[MEAM (force field)] PtNi5 (space group P2/m, no. 10), ε = +2.25% along [010], all other strain components zero: strain-induced change in total energy = 6.321 meV per atom, stress along the uniaxial loading direction (positive for tension) = 7.347 GPa
[DFT (LDA)] tetragonal LiInO2, (001) biaxial strain, ε = +3.6%: strain-induced change in total energy = 19.57 meV per atom, direction-averaged in-plane stress σip (positive for tension) = 7.650 GPa
[MACE-MPA-0 (machine-learned potential)] Ta2CS (space group Amm2, no. 38), (001) biaxial strain, ε = +2.4%: strain-induced change in total energy = 9.387 meV per atom, direction-averaged in-plane stress σip (positive for tension) = 4.157 GPa
[PET-OMat-S (machine-learned potential)] TaNbCN (space group P3m1, no. 156), (11-20) biaxial strain, ε = +2.4%: strain-induced change in total energy = 12.27 meV per atom, direction-averaged in-plane stress σip (positive for tension) = 6.471 GPa
[PET-OMAD-S (machine-learned potential)] ordered Ge0.3Si0.7 (space group R3m, no. 160), (010) biaxial strain, ε = +1.6%: strain-induced change in total energy = 5.628 meV per atom, direction-averaged in-plane stress σip (positive for tension) = 2.654 GPa
[DFT-r2SCAN] antiperovskite Ca3SnO (space group Pm-3m), +2.25% shear strain between [001] and [110]: strain-induced change in total energy = 1.972 meV per atom, shear stress σs = 1.248 GPa
[SevenNet-l3i5 (machine-learned potential)] In2GaPAs2 (space group Cm, no. 8), (001) biaxial strain, ε = +1%: strain-induced change in total energy = 1.617 meV per atom, direction-averaged in-plane stress σip (positive for tension) = 0.972 GPa
[EAM (force field)] Cu6Al5 (space group C2/c, no. 15), under biaxial strain of +3% in the (001) plane, other dimensions fixed: strain-induced change in total energy = 19.86 meV per atom, direction-averaged in-plane stress σip (positive for tension) = 7.107 GPa
[SevenNet-l3i5 (machine-learned potential)] GeSi5C6 (space group P3m1, no. 156), (0001) biaxial strain, ε = -3%: strain-induced change in total energy = 32.11 meV per atom, direction-averaged in-plane stress σip (positive for tension) = -16.54 GPa
[CHGNet 0.3.0 (machine-learned potential)] Ge2TeSe (space group R3m), -1% biaxial strain in the (0001) plane: strain-induced change in total energy = 0.471 meV per atom, direction-averaged in-plane stress σip (positive for tension) = -0.265 GPa
[DFT (LDA)] GeSiO4 (space group Cmmm), +2% uniaxial strain along [010] (remark: doubtful: it includes the strain energy of another functional's geometry): strain-induced change in total energy = 10.49 meV per atom
[MACE-MPA-0 (machine-learned potential)] ordered Sn0.5Si0.5O2 (space group Cmmm, no. 65), under biaxial strain of +2.4% in the (010) plane, other dimensions fixed: strain-induced change in total energy = 23.62 meV per atom, direction-averaged in-plane stress σip (positive for tension) = 14.55 GPa
[PBE+D3(BJ)] TaW3S8 (space group Cm), -1% biaxial strain in the (100) plane: strain-induced change in total energy = 3.339 meV per atom, direction-averaged in-plane stress σip (positive for tension) = -2.917 GPa
[MACE-MPA-0 (machine-learned potential)] IrCo (space group R-3m, no. 166), under biaxial strain of +1% in the (0001) plane, other dimensions fixed: strain-induced change in total energy = 6.028 meV per atom, direction-averaged in-plane stress σip (positive for tension) = 7.175 GPa
[DFT-PBE] ordered In0.75Al0.25Sb0.75As0.25 (space group Pm, no. 6), ε = +3.6% along [010], all other strain components zero: strain-induced change in total energy = 8.615 meV per atom, stress along the uniaxial loading direction (positive for tension) = 2.212 GPa
[PET-OMAD-S+D3(BJ) (machine-learned potential)] GeSc2SeTe3 (space group Imm2, no. 44), +3% [010] uniaxial strain: strain-induced change in total energy = 10.30 meV per atom, stress along the uniaxial loading direction (positive for tension) = 4.071 GPa
[PET-OMAD-S (machine-learned potential)] Cd2ZnS2Se (space group Imm2, no. 44), under biaxial strain of -2.4% in the (010) plane, other dimensions fixed: strain-induced change in total energy = 12.53 meV per atom, direction-averaged in-plane stress σip (positive for tension) = -3.671 GPa
[DFT-PBEsol] PbSiGe2 (space group P-4m2, no. 115), ε = +1% along [110], all other strain components zero: strain-induced change in total energy = 0.704 meV per atom, stress along the uniaxial loading direction (positive for tension) = 0.841 GPa
[DFT-r2SCAN] CaCuP (space group P6_3/mmc, no. 194), (0001) biaxial strain, ε = +1.5%: strain-induced change in total energy = 4.966 meV per atom, direction-averaged in-plane stress σip (positive for tension) = 3.061 GPa
[PET-OMat-S (machine-learned potential)] wurtzite AlSb (space group P6_3mc, no. 186), under biaxial strain of +1% in the (11-20) plane, other dimensions fixed: strain-induced change in total energy = 2.076 meV per atom, direction-averaged in-plane stress σip (positive for tension) = 1.067 GPa
[DFT-PBEsol] Ti4AlN3 MAX phase, (0001) biaxial strain, ε = +3%: strain-induced change in total energy = 27.45 meV per atom, direction-averaged in-plane stress σip (positive for tension) = 12.62 GPa
[DFT (LDA)] Ga4TeSeS2 (space group P3m1), -1% biaxial strain in the (0001) plane: strain-induced change in total energy = 1.763 meV per atom, direction-averaged in-plane stress σip (positive for tension) = -1.223 GPa
[PET-OMat-S (machine-learned potential)] ordered Sn0.5Ge0.5 (space group Cm, no. 8), (001) biaxial strain, ε = +1%: strain-induced change in total energy = 0.903 meV per atom, direction-averaged in-plane stress σip (positive for tension) = 0.589 GPa
[SevenNet-0 (machine-learned potential)] BaSrHf2O6 (space group Amm2), +2% biaxial strain in the (001) plane: strain-induced change in total energy = 11.07 meV per atom, direction-averaged in-plane stress σip (positive for tension) = 5.933 GPa
[MACE-MPA-0 (machine-learned potential)] InAl5N5Sb (space group P3m1, no. 156), (0001) biaxial strain, ε = +1%: strain-induced change in total energy = 1.914 meV per atom, direction-averaged in-plane stress σip (positive for tension) = 2.175 GPa
[DFT-PBE] Al2BN3, freestanding sheet, +2% in-plane biaxial strain: strain-induced change in total energy = 20.68 meV per atom, average in-plane stress (tensile positive) = 4.449 N/m
[DFT-PBE] Ti3CN2 (space group P-3m1, no. 164), (11-20) biaxial strain, ε = +1%: strain-induced change in total energy = 3.404 meV per atom, direction-averaged in-plane stress σip (positive for tension) = 5.505 GPa
[PET-OMat-S+D3(BJ) (machine-learned potential)] AuHO2, freestanding sheet, +1.5% uniaxial strain along the shortest lattice vector: strain-induced change in total energy = 1.917 meV per atom, uniaxial membrane stress (negative in compression) = 1.243 N/m
[EAM (force field)] W4Mo3 (space group Fmm2, no. 42), ε = +2% along [010], all other strain components zero: strain-induced change in total energy = 9.201 meV per atom, stress along the uniaxial loading direction (positive for tension) = 9.149 GPa
[DFT-r2SCAN] Ga6Te3Se2S, freestanding sheet, +6% uniaxial strain along the shortest lattice vector: strain-induced change in total energy = 23.16 meV per atom, uniaxial membrane stress (negative in compression) = 3.553 N/m
[GFN1-xTB (tight binding)] Ga3PAs2 (space group P3m1, no. 156), (0001) biaxial strain, ε = +1.5%: strain-induced change in total energy = 3.953 meV per atom, direction-averaged in-plane stress σip (positive for tension) = 1.782 GPa
[DFT-PBE] wurtzite InP, -1.6% [1-100] uniaxial strain: strain-induced change in total energy = 1.771 meV per atom, stress along the uniaxial loading direction (positive for tension) = -1.322 GPa